{"formula": "NaCl-type lithium hydride", "case": "(110) surface, d_slab = 18.3 Å", "xc": "PBEsol", "surface energy σ [J/m²]": 0.80}